G0W0+BSE predicts that SiZr₂TiO₈ [Cmm2, orthorhombic] has a binding energy of the lowest zero-momentum exciton of 0.802 eV and an index of refraction at 589 nm (excitons included) of 2.179. HSE06+BSE gives KZn₂BO₃Cl₂ [R32, rhombohedral] a binding energy of the lowest zero-momentum exciton of 1.101 eV, an energy of the lowest optically active exciton of 4.843 eV and an index of refraction at 589 nm (excitons included) of 1.674. HSE06+BSE gives monoclinic NaN₃ a binding energy of the lowest zero-momentum exciton of 3.505 eV. HSE06+BSE predicts that BaZrAsPO₈ [Cm, monoclinic] (biaxial ε∥ = -0.8%, (001) plane) has a binding energy of the lowest zero-momentum exciton of 1.212 eV, an energy of the lowest optically active exciton of 4.824 eV and an index of refraction at 589 nm (excitons included) of 1.843.